Simulation summary

vanadium molybdenum chloride (VMoCl4) in #10 was studied in r²SCAN+rVV10 (remark: doubtful), where its total magnetic moment per atom equals 0.23 Bohr magnetons per atom.
Within LAK, ZrNiSi2 in P4/mmm (on the lattice of TiNiSi2) is found to have a total magnetic moment per atom of 0.00 Bohr magnetons per atom.
Within PBE+U, rubidium strontium cobalt oxide (RbSrCoO3) in #64 is found to have a total magnetic moment per atom of 0.00 Bohr magnetons per atom.
Within LDA, lead vanadium telluride (Pb2V2Te5) in #164 is found to have a total magnetic moment per atom of 0.46 Bohr magnetons per atom.
iron nickel oxide (FeNi2O3) in #164 (under biaxial strain of -0.8% in the (10-10) plane) was studied in vdW-DF-C09 (remark: not the ground state), where its total magnetic moment per atom equals 1.13 Bohr magnetons per atom.
Ni3TeO6 in R3 was studied in HSE06 (remark: not the ground state), where its total magnetic moment per atom equals 0.60 Bohr magnetons per atom.
Within PBE, MgFeTe2 in P-4m2 (remark: not the ground state) is found to have a total magnetic moment per atom of 0.99 Bohr magnetons per atom.
Within r2SCAN, strontium copper iron fluoride (Sr2CuFeF9) in #4 is found to have a total magnetic moment per atom of 0.31 Bohr magnetons per atom.
Within LDA+U, CsRbMnHgF6 in #119 is found to have a total magnetic moment per atom of 0.30 Bohr magnetons per atom.
A 2D slab of Mn2VSbSe5 was studied in HSE06, where its total magnetic moment per atom equals 1.33 Bohr magnetons per atom.
Within PBE+U, Ba2CrMnO6 in Fm-3m is found to have a total magnetic moment per atom of 0.10 Bohr magnetons per atom.
IrCoAl2 in P4/mmm was studied in PBEsol, where its total magnetic moment per atom equals 0.04 Bohr magnetons per atom.
Sn2FeTaO6 in P4/mmm was studied in PBE, where its total magnetic moment per atom equals 0.33 Bohr magnetons per atom.
Within PBEsol, Mn2Ir3Cu3 in P-4m2 (at 15 GPa) is found to have a total magnetic moment per atom of 0.77 Bohr magnetons per atom.
the Co-Cu-Al compound CoCu2Al in #166 was studied in LDA, where its total magnetic moment per atom equals 0.37 Bohr magnetons per atom.
the Fe-Pt-Pd-Ni compound FePtPd2Ni4 in #99 was studied in LDA, where its total magnetic moment per atom equals 0.79 Bohr magnetons per atom.
Within PBEsol+U, copper scandium gallium oxide (Cu2Sc3GaO8) in #166 (under biaxial strain of +3% in the (11-20) plane) is found to have a total magnetic moment per atom of 0.14 Bohr magnetons per atom.
Within LDA, the Fe-Pt-Pd-Ni compound FePtPdNi in #10 (uniaxial strain ∥ [100]: +1.5%) is found to have a total magnetic moment per atom of 1.06 Bohr magnetons per atom.
the Mn-Co compound MnCo in #221 (under biaxial strain of +1.5% in the (111) plane) was studied in SCAN, where its total magnetic moment per atom equals 2.08 Bohr magnetons per atom.
MnAu2 in I4/mmm (+2.4% biaxial strain in the (001) plane) was studied in rSCAN, where its total magnetic moment per atom equals 1.41 Bohr magnetons per atom. In the lab, unstrained MnAu2 (tetragonal, I4/mmm) shows a saturation moment per atom of 1.13 μB (in a saturating field, field-induced ferromagnetic state, fields up to 300 kOe, pulsed-field magnetization).
Sb2TiFeO6 in #25 was studied in LDA+U (remark: not the ground state), where its total magnetic moment per atom equals 0.40 Bohr magnetons per atom.
Within r2SCAN, silver nickel titanium fluoride (AgNiTi2F11) in #12 is found to have a total magnetic moment per atom of 0.13 Bohr magnetons per atom.
manganese iron nickel oxide (Mn3FeNi3O8) in #12 was studied in PBE+U, where its total magnetic moment per atom equals 0.09 Bohr magnetons per atom.
SrMgVO4 in I4mm (at 10 GPa) was studied in PBE, where its total magnetic moment per atom equals 0.12 Bohr magnetons per atom.